Calculations on NaBr·2H₂O (space group P2₁/c) with r2SCAN+rVV10 yield an elastic constant (C46) of -1.1 GPa.

Calculations on Sc₂AlF₉ (space group P-3m1) with r2SCAN yield a bulk over shear modulus of 2.11, a longitudinal sound speed of 8.08 km/s, a transverse sound speed of 4.35 km/s, a mean sound speed of 4.86 km/s, a Debye temperature of 591 K and a minimum lattice thermal conductivity of 1.6 W/(m K).

Calculations on NiCu (space group P-3m1) with r2SCAN yield a states at the Fermi level per eV per atom of its element (Ni 3d) of 1.32 and a states at the Fermi level per eV per atom of its element (Cu 3d) of 0.15.

With r2SCAN, we obtain for HoNi₄B (space group P6/mmm) a field gradient Vzz (B) of -0.59 ×10²¹ V/m², a field gradient's asymmetry (B) of 0.00, a quadrupole coupling size (B) of 0.574 MHz and a highest NQR line (B) of 0.287 MHz.

With r2SCAN, we obtain for Sr₂CaCu₃O₆ (space group P4/mmm) a bulk modulus of 101 GPa.

With r2SCAN, we obtain for RuP₃ (space group P-1) a mean Bader charge (Ru) of 0.19 e and a mean Bader charge (P) of -0.06 e.

Calculations on MgHf₅N₆ (space group C2/m) with r2SCAN yield a wavelength (dip in reflectance) of 400 nm and a reflectance (dip in reflectance) of 10 %.

Calculations on Na₅AlS₄ (space group P2₁/m) with r2SCAN yield a mean electron effective mass of 0.33 electron masses.

Calculations on AgIn₁₂Sn₆ (space group R-3) with r2SCAN yield a field gradient Vzz (Ag) of -1.72 ×10²¹ V/m², a field gradient's asymmetry (Ag) of 0.00, a field gradient Vzz (Sn) of 2.73 ×10²¹ V/m² and a field gradient's asymmetry (Sn) of 0.45.

Calculations on Mg3Zr2NbN6 (space group C2/m) with r2SCAN yield a bulk modulus of 200 GPa.

Calculations on La3Ga3Al2 (space group Cmcm) with r2SCAN yield a plasma frequency of 2.21 eV, a rms Fermi velocity of 2.84 ×10⁵ m/s, a resistivity times mean free path of 30.6 ×10⁻¹⁶ Ω m², a lowest plasma frequency of 1.86 eV, a highest plasma frequency of 2.54 eV and a resistivity times mean free path along best axis of 23.8 ×10⁻¹⁶ Ω m².

Calculations on Sc4Fe3In16 (space group P4/mmm) with r2SCAN yield an electrons per atom (filled shells, Sc 3d) of 1.9, a band centre from the Fermi level (filled shells, Sc 3d) of -1.77 eV, an electrons per atom (filled shells, Fe 3d) of 6.8, a band centre from the Fermi level (filled shells, Fe 3d) of -2.60 eV, an electrons per atom (filled shells, In 5s) of 1.1 and a band centre from the Fermi level (filled shells, In 5s) of -5.95 eV.

Calculations on K₂Ag₂PaSe₄ (space group C2/m) with r2SCAN+rVV10 yield an electron density of states mass of 5.1 m_e, an effective density of conduction states at 300 K of 2.8e+20 per cm³, a distance to the next conduction band of its spin of 0.12 eV, a hole density of states mass of 20 m_e, an effective density of valence states at 300 K of 2.3e+21 per cm³ and a distance to the next valence band of its spin of 0.79 eV.

With r2SCAN, we obtain for CoNi3Pt (space group P21/m) a states at Fermi level with spin-orbit coupling of 1.19 per eV per atom and a cohesive energy with spin-orbit coupling of 4.71 eV/atom.

Calculations on La2YMgFe (space group P4/mmm) with r2SCAN yield a net magnetic moment of 0.00 μB per atom.

With r2SCAN+rVV10, we obtain for Rb₃Sr₂NpSe₆ (space group C2/m) a volume of 32.8 Å³ per atom.

Calculations on K₂InPuCl₆ (space group P2₁/c) with r2SCAN+U yield a quadrupole coupling size (In) of 31.3 MHz and a highest NQR line (In) of 5.05 MHz.

Calculations on CuFeAlS₄ (space group P4₁22) with r2SCAN yield an elastic constant (C11) of 166 GPa, an elastic constant (C12) of 52.8 GPa, an elastic constant (C13) of 71.1 GPa, an elastic constant (C33) of 142 GPa, an elastic constant (C44) of 54.5 GPa and an elastic constant (C66) of 39.6 GPa.

Calculations on SrPt₄Si₄ (space group I422) with r2SCAN yield an interband ε2 (0.5 eV) of 32, an interband ε2 (0.75 eV) of 14, an interband ε2 (1 eV) of 9.5, an interband ε2 (1.25 eV) of 11, an interband ε2 (1.5 eV) of 10 and an interband ε2 (2 eV) of 9.4.

With r2SCAN, we obtain for MgZn₇ (space group Fm-3m) a reflectance (450 nm) of 82 %, a reflectance (550 nm) of 88 %, a reflectance (633 nm) of 92 % and a reflectance (650 nm) of 93 %.

Calculations on V₃Ir₇ (space group C2/m) with r2SCAN yield a states at the Fermi level per eV per atom of its element (V 3d) of 1.11 and a states at the Fermi level per eV per atom of its element (Ir 5d) of 0.44.

With r2SCAN+rVV10, we obtain for HfTe6Cl6 (space group Pbcm) an energy above hull of 0.0 meV/atom, a cohesive energy of 3.29 eV/atom, a density of 4.88 g/cm³ and a formation energy with spin-orbit coupling of -1.011 eV/atom.

Calculations on WPd3Pt4 (space group I4/mmm) with r2SCAN yield a mean Bader charge (W) of 1.44 e, a mean Bader charge (Pd) of 0.00 e and a mean Bader charge (Pt) of -0.36 e.

Calculations on the 155Gd Mössbauer spectrum of GdAuSe₂ (space group P-42₁m) with r2SCAN yield an isomer shift against a source in SmPd3 (Gd) of 0.56 mm/s, a quadrupole coupling (Gd) of -2.89 mm/s, a field gradient Vzz (Gd) of -6.56 ×10²¹ V/m² and a field gradient's asymmetry (Gd) of 0.66.

With r2SCAN+rVV10, we obtain for C₄H₄CdN₆S₄ (space group C2/c) a calculated least direct gap of 2.94 eV.

With r2SCAN+U, we obtain for NiRhF₆ (space group R-3) a gap slope with pressure of -8.3 meV/GPa, a calculated gap slope with log volume of 0.35 eV, a calculated least direct gap slope with log volume of 0.38 eV, a log moment slope with log volume of -0.01 and a hydrostatic bulk modulus of 42.4 GPa.

Calculations on Sc₂Pt₄InGe (space group Amm2) with r2SCAN yield a states at the Fermi level per eV per atom of its element (Sc 3d) of 0.40, a states at the Fermi level per eV per atom of its element (Pt 5d) of 0.17, a states at the Fermi level per eV per atom of its element (In 5s) of 0.038, a states at the Fermi level per eV per atom of its element (In 5p) of 0.41, a states at the Fermi level per eV per atom of its element (Ge 4s) of 0.032 and a states at the Fermi level per eV per atom of its element (Ge 4p) of 0.28.

Calculations on Sr₃Ir₂As₄ (space group C2/m) with r2SCAN yield a states at the Fermi level of 0.38 per eV per atom.

Calculations on KGaBr₄ (space group R3c) with r2SCAN+rVV10 yield a mean Bader charge (K) of 0.87 e, a mean Bader charge (Ga) of 1.40 e and a mean Bader charge (Br) of -0.57 e.

With r2SCAN, we obtain for Zr3In3Al2 (space group P-62m) a colour CIELAB (L*) of 77, a colour CIELAB (a*) of -3, a colour CIELAB (b*) of 4 and a colour CIELAB (C*) of 5.

Calculations on Sr4Fe3RuO12 (space group P4/mmm) with r2SCAN+U yield a plasma frequency of 0.75 eV, a rms Fermi velocity of 2.11 ×10⁵ m/s, a resistivity times mean free path of 203 ×10⁻¹⁶ Ω m², a lowest plasma frequency of 0.71 eV, a highest plasma frequency of 0.82 eV and a resistivity times mean free path along best axis of 192 ×10⁻¹⁶ Ω m².

With r2SCAN+U, we obtain for Li₆VCl₈ Suzuki phase a shear modulus of 20.4 GPa, a Young's modulus of 50.0 GPa, a Poisson ratio of 0.23, a density of 2.31 g/cm³, a hydrostatic bulk modulus of 30.7 GPa and a universal anisotropy index of 0.09. When it is measured, the density is 2.28 g/cm³ (powder).